Computed values

vdW-DF2 predicts that Sn$_2$CaBa$_3$O$_9$ (space group P$\bar{3}$m1) has a mean density of states in a window of roughly ±0.4 eV centred on E$_F$ of 0.902 states/eV per atom.